First-principles data

[PW91] NbWTeS3, sheet (remark: doubtful: it includes the strain energy of another functional's geometry): E_mix (reference: NbWS₄ and NbWTe₄ sheets of the same type) = 17.83 meV per atom